Computed values

Cd3SnS3Se (R3m) | PET-OMAD-S (machine-learned potential) (remark: without LO-TO splitting) | highest optical phonon frequency at Γ: 238 cm-1